crystal	space group	system	theory	result
Ga3Al2PSb4(100) surface	Imm2, no. 44	film thickness 6.4 Å	DFT (PBEsol)	average nearest-neighbor distance 2.567 Å; slab thickness between the outermost nuclei 4.892 Å; shortest interatomic distance d_min 2.352 Å
BaSr	Cmmm	(010) surface, 10.1 Å film	DFT (PBEsol)	average nearest-neighbor distance 4.075 Å; slab thickness between the outermost nuclei 6.742 Å; shortest interatomic distance d_min 4.014 Å
AuSn4(110) surface	Ccce, no. 68	film thickness 8.5 Å	DFT (LDA)	average nearest-neighbor distance 2.758 Å; slab thickness between the outermost nuclei 7.341 Å; shortest interatomic distance d_min 2.715 Å
Cd3SeTe2(100) surface	I-4m2, no. 119	film thickness 4.5 Å	DFT (PBEsol)	average nearest-neighbor distance 2.654 Å; slab thickness between the outermost nuclei 2.881 Å; shortest interatomic distance d_min 2.554 Å
VPtSe2Te2	Cm, no. 8	2D sheet, 1L	PBE+D3(BJ)	average nearest-neighbor distance 2.521 Å; distance between the outermost atomic planes 3.416 Å; a 3.637 Å; lattice constant b 6.096 Å
Ta2TiC3(001) surface	Immm, no. 71	film thickness 14.0 Å	DFT (r2SCAN)	average nearest-neighbor distance 2.165 Å; slab thickness between the outermost nuclei 12.49 Å; shortest interatomic distance d_min 2.081 Å
SbGa2P2As(100) surface	Imm2, no. 44	film thickness 5.9 Å	DFT (PBE)	average nearest-neighbor distance 2.489 Å; slab thickness between the outermost nuclei 4.556 Å; shortest interatomic distance d_min 2.369 Å
In2Ga2AlP5(11-20) surface	R3m, no. 160	film thickness 8.0 Å	DFT (PBE)	average nearest-neighbor distance 2.412 Å; slab thickness between the outermost nuclei 6.962 Å; shortest interatomic distance d_min 2.337 Å
AlN	-	(001)-oriented film, ≈10 Å thick, Al → In substitution at the outermost Al sites	DFT (PBEsol)	average nearest-neighbor distance 2.028 Å; distance between the outermost atomic planes 8.827 Å; substituent–host NN distance in the slab 2.035 Å
TaVO5	P21/m, no. 11	2D sheet, layer count 2	PBE+D3(BJ)	average nearest-neighbor distance 1.794 Å; distance between the outermost atomic planes 14.32 Å; mean layer spacing 7.089 Å
PtPdGe2(100) surface	Pmn21, no. 31	film thickness 3.7 Å	DFT (PBE)	average nearest-neighbor distance 2.549 Å; slab thickness between the outermost nuclei 2.798 Å; shortest interatomic distance d_min 2.549 Å
AuCu3O2	R-3m	(0001) surface, 11.6 Å film	DFT (PBEsol)	average nearest-neighbor distance 1.876 Å; slab thickness between the outermost nuclei 10.14 Å; shortest interatomic distance d_min 1.801 Å
K3P(0001) surface	P63/mmc, no. 194	film thickness 10.1 Å	DFT (PBE)	average nearest-neighbor distance 3.364 Å; slab thickness between the outermost nuclei 8.545 Å; shortest interatomic distance d_min 3.312 Å
In2AlAs2Sb(11-20) surface	P3m1, no. 156	film thickness 4.3 Å	DFT (r2SCAN)	average nearest-neighbor distance 2.545 Å; slab thickness between the outermost nuclei 3.179 Å; shortest interatomic distance d_min 2.393 Å
epsilon-CoSi(001) surface	-	film thickness 8.9 Å	DFT (PBE)	average nearest-neighbor distance 2.315 Å; slab thickness between the outermost nuclei 7.373 Å; shortest interatomic distance d_min 2.292 Å
D022-TiGa3(100) surface	-	film thickness 5.6 Å	DFT (PBEsol)	average nearest-neighbor distance 2.675 Å; slab thickness between the outermost nuclei 3.895 Å; shortest interatomic distance d_min 2.634 Å
ScSbTe3	P2/m, no. 10	2D sheet, layer count 2	PBE+D3(BJ)	average nearest-neighbor distance 2.912 Å; distance between the outermost atomic planes 17.32 Å; mean layer spacing 10.09 Å
TiHfCN(11-20) surface	R3m, no. 160	film thickness 9.4 Å	DFT (PBEsol)	average nearest-neighbor distance 2.087 Å; slab thickness between the outermost nuclei 7.833 Å; shortest interatomic distance d_min 1.991 Å
TaN(10-10) surface	P63/mmc, no. 194	film thickness 7.5 Å	DFT (PBEsol)	average nearest-neighbor distance 2.156 Å; slab thickness between the outermost nuclei 6.239 Å; shortest interatomic distance d_min 2.104 Å
PdPtTe2(010) surface	P21/m, no. 11	film thickness 4.0 Å	DFT (PBEsol)	average nearest-neighbor distance 2.502 Å; slab thickness between the outermost nuclei 2.620 Å; shortest interatomic distance d_min 2.494 Å
Sc5InN6	Cmmm	(010) surface, 13.7 Å film	DFT (PBE)	average nearest-neighbor distance 2.217 Å; slab thickness between the outermost nuclei 11.59 Å; shortest interatomic distance d_min 2.167 Å
InAlN2(100) surface	Pna21, no. 33	film thickness 8.6 Å	DFT (r2SCAN)	average nearest-neighbor distance 1.891 Å; slab thickness between the outermost nuclei 6.805 Å; shortest interatomic distance d_min 1.759 Å
AgCuNiSn	F-43m	(110) surface, 6.6 Å film	DFT (PBE)	average nearest-neighbor distance 2.650 Å; slab thickness between the outermost nuclei 4.773 Å; shortest interatomic distance d_min 2.574 Å
Ta2AsP(11-20) surface	P-6m2, no. 187	film thickness 5.0 Å	DFT (PBEsol)	average nearest-neighbor distance 2.526 Å; slab thickness between the outermost nuclei 4.058 Å; shortest interatomic distance d_min 2.488 Å